Cu$_{2}$CdO$_{4}$ [No. 88] by vdW-DF-cx => E$_{f}$ -0.8 eV atom⁻¹
Sc$_{7}$Ni$_{2}$Te$_{2}$ [No. 44] by r2SCAN meta-GGA => E$_{f}$ -0.7 eV atom⁻¹
CCl$_{3}$F$_{3}$Ge [No. 12] by SevenNet-l3i5+D3(BJ) (machine-learned potential) => E$_{f}$ -1.3 eV atom⁻¹
Ta2TiWCo8 [P-4m2] by AM05 (remark: doubtful: it includes the strain energy of another functional's geometry) => E$_{f}$ -0.2 eV atom⁻¹
La$_{2}$Rh$_{3}$Ag [No. 166] by r²SCAN+D3(BJ)-ATM => E$_{f}$ -0.6 eV atom⁻¹
Rb2Hg3Pb2S8 [P-1] by DFT (PBEsol) => E$_{f}$ -0.4 eV atom⁻¹
BaSrPt$_{2}$Ge$_{6}$ [No. 38] by WC (remark: doubtful: it includes the strain energy of another functional's geometry) => E$_{f}$ -0.7 eV atom⁻¹
chalcopyrite magnesium silicon arsenide by DFT-LDA => E$_{f}$ -0.3 eV atom⁻¹